Simulation summary

rev-vdW-DF2 predicts that N abstraction from N2O* forming NO* and N* on Ir(111) functionalized with 3.1 acac per nm² (1.61 nm² cell, acac: acetylacetonate) (remark: the layer has a lower arrangement that the search missed; the barrier may be far too high, as the path may not begin at the reactant's lowest pose; the search may have missed a lower arrangement of the layer) has a d(N–N) at the saddle point for the bond being cleaved of 1.99 angstrom, a magnitude of the TS imaginary frequency with the slab atoms held fixed of 357 cm⁻¹, a net atomic Bader charges summed over the adsorbate in the transition state of -0.88 e and a zero-point energy contribution to the forward activation barrier of -0.04 eV.